Computed values

According to hybrid DFT (HSE06), interstitial O (Oᵢ) in indium gallium zinc oxide in P2/m (no cation disorder, net spin moment per supercell 0 μB in charge state +2 and 1 μB in charge state +1) (remark: one vibration describes it poorly; such barriers missed their lab check, and real ones can be far lower) has a classical hole trapping barrier from configuration-coordinate potential energy curves, defect charge +1 before capture of 1.09 eV.
According to DD-r2SCAN, a Se-vacancy complex (Se_Si–Vac_Si) in c-elemental silicon (spin state with total moment 1 μB for defect charge +1 and 2 μB for defect charge 0) (remark: the spin is unsure; the carrier changes its orbital on the way; from an extrapolated curve; such barriers missed their lab check, and real ones can be far lower) has a height of the crossing point above the initial-state minimum in the configuration coordinate diagram, electron capture at q = +1 of 0.34 eV and a classical hole trapping barrier from configuration-coordinate potential energy curves, defect charge 0 before capture of 0.14 eV.
At the DD-r2SCAN level, Ir in an interstitial position (Irᵢ) in sapphire (aluminum(III) oxide) (total magnetic moment 0 μB for q = +3 and 1 μB for q = +2, metastable configuration at q = +2) (remark: the same atoms are lower as another defect; from an extrapolated curve; such barriers missed their lab check, and real ones can be far lower) shows a height of the crossing point above the initial-state minimum in the configuration coordinate diagram, electron capture at q = +3 of 1.05 eV.
At the DD-r2SCAN level, an Ir dopant on a Ga site (Ir_Ga) in wurtzite gallium mononitride (spin state with total moment 2 μB for defect charge 0 and 3 μB for defect charge -1) (remark: from an extrapolated curve; such barriers missed their lab check, and real ones can be far lower) shows a classical hole trapping barrier from configuration-coordinate potential energy curves, defect charge -1 before capture of 1.65 eV.
According to DFT (r2SCAN), Co on Zr's site in monoclinic ZrO2 in P21/c (net spin 4 μB at charge +1 and 5 μB at charge 0) (remark: the same atoms are lower as another defect; the spin is unsure; the host also self-traps holes; from an extrapolated curve; such barriers missed their lab check, and real ones can be far lower) has a classical hole trapping barrier from configuration-coordinate potential energy curves, defect charge 0 before capture of 0.23 eV and a Marcus barrier height for hole trapping at the defect with charge 0 of 0.23 eV.
According to hybrid DFT (HSE06), a nitrogen–silicon divacancy (Vac_N–Vac_Si) in β-trisilicon tetranitride (at the N site with 3 Si neighbors (average distance 1.74 Å), spin moment 0 μB in the -1 charge state and 1 μB in the -2 charge state, with the -2 charge state in a metastable structure) (remark: a lower electronic state was found; one charge is never the lowest (negative U); one vibration describes it poorly; such barriers missed their lab check, and real ones can be far lower) has a height of the crossing point above the initial-state minimum in the configuration coordinate diagram, electron capture at q = -1 of 0.00 eV, an Eb (Marcus), electron capture, q = -1 of 0.01 eV, a classical hole trapping barrier from configuration-coordinate potential energy curves, defect charge -2 before capture of 0.05 eV and a Marcus barrier height for hole trapping at the defect with charge -2 of 0.00 eV.
According to DD-r2SCAN, a Ni dopant on a Ga site (Ni_Ga) in beta-gallium sesquioxide (at the Ga site with 6 O neighbors (average distance 2.00 Å), spin moment 1 μB in the 0 charge state and 2 μB in the -1 charge state) (remark: the host also self-traps holes; from an extrapolated curve; such barriers missed their lab check, and real ones can be far lower) has a classical hole trapping barrier from configuration-coordinate potential energy curves, defect charge -1 before capture of 0.25 eV.
At the DFT (r2SCAN) level, Ga on Si's site in alpha-quartz SiO2 in P3221 (net spin 1 μB at charge 0 and 0 μB at charge -1) (remark: from an extrapolated curve; such barriers missed their lab check, and real ones can be far lower) shows a classical hole trapping barrier from configuration-coordinate potential energy curves, defect charge -1 before capture of 0.04 eV and a Marcus barrier height for hole trapping at the defect with charge -1 of 0.03 eV.
According to HISS, interstitial Mo in monoclinic HfO2 in P21/c (net spin 0 μB at charge +6 and 1 μB at charge +5) (remark: an unsure charge correction; the host also self-traps holes; such barriers missed their lab check, and real ones can be far lower) has a classical hole trapping barrier from configuration-coordinate potential energy curves, defect charge +5 before capture of 0.06 eV and a Marcus barrier height for hole trapping at the defect with charge +5 of 0.06 eV.
According to HISS, a B dopant on a Si site neighboring a Si vacancy defect (B_Si–Vac_Si) in 4H-carborundum in P6₃mc (hh configuration (hexagonal Si site + hexagonal Si site), total magnetic moment 3 μB for q = -2 and 2 μB for q = -3, metastable configuration for q = -3) (remark: the spin is unsure; the pair isn't bound at some charges; from an extrapolated curve; such barriers missed their lab check, and real ones can be far lower) has a height of the crossing point above the initial-state minimum in the configuration coordinate diagram, electron capture at q = -2 of 0.02 eV.
According to DFT (r2SCAN), Mn on La's site in hexagonal La2O3 in P-3m1 (net spin 2 μB at charge +2 and 3 μB at charge +1) (remark: one charge is never the lowest (negative U); the host also self-traps holes; such barriers missed their lab check, and real ones can be far lower) has a classical hole trapping barrier from configuration-coordinate potential energy curves, defect charge +1 before capture of 0.00 eV and a Marcus barrier height for hole trapping at the defect with charge +1 of 0.00 eV.
According to DD-r2SCAN, Hg on Ge's site in diamond-cubic Ge in Fd-3m (net spin 2 μB at charge 0 and 1 μB at charge -1) (remark: the spin is unsure; depends on the cell's size; from an extrapolated curve; such barriers missed their lab check, and real ones can be far lower) has a height of the crossing point above the initial-state minimum in the configuration coordinate diagram, electron capture at q = 0 of 1.26 eV and a classical hole trapping barrier from configuration-coordinate potential energy curves, defect charge -1 before capture of 0.20 eV.
At the hybrid DFT (HSE06) level, an O vacancy defect (Vac_O) in disilicon dinitride oxide in Cmc2₁ (spin state with total moment 0 μB for defect charge 0 and 1 μB for defect charge -1) (remark: such barriers missed their lab check, and real ones can be far lower) shows a height of the crossing point above the initial-state minimum in the configuration coordinate diagram, electron capture at q = 0 of 0.00 eV and an Eb (Marcus), electron capture, q = 0 of 0.00 eV.
According to DFT (r2SCAN), H in an interstitial position (Hᵢ) in wurtzite aluminium nitride (spin state with total moment 1 μB for defect charge 0 and 0 μB for defect charge -1) (remark: one charge is never the lowest (negative U); such barriers missed their lab check, and real ones can be far lower) has a height of the crossing point above the initial-state minimum in the configuration coordinate diagram, electron capture at q = 0 of 0.54 eV, an Eb (Marcus), electron capture, q = 0 of 0.71 eV, a classical hole trapping barrier from configuration-coordinate potential energy curves, defect charge -1 before capture of 0.24 eV and a Marcus barrier height for hole trapping at the defect with charge -1 of 0.10 eV.
At the DFT (r2SCAN) level, an O vacancy defect neighboring H in an interstitial position (Vac_O–Hᵢ) in c-diindium trioxide (spin state with total moment 0 μB for defect charge +3 and 1 μB for defect charge +2) (remark: one charge is never the lowest (negative U); the pair isn't bound at some charges; from an extrapolated curve; such barriers missed their lab check, and real ones can be far lower) shows a height of the crossing point above the initial-state minimum in the configuration coordinate diagram, electron capture at q = +3 of 0.00 eV and an Eb (Marcus), electron capture, q = +3 of 0.01 eV.
At the DD-r2SCAN level, an O vacancy defect (Vac_O) in hafnium(IV) silicate in I4₁/amd (spin state with total moment 0 μB for defect charge +2 and 1 μB for defect charge +1) (remark: one charge is never the lowest (negative U); one vibration describes it poorly; such barriers missed their lab check, and real ones can be far lower) shows a classical hole trapping barrier from configuration-coordinate potential energy curves, defect charge +1 before capture of 0.73 eV and a Marcus barrier height for hole trapping at the defect with charge +1 of 0.33 eV.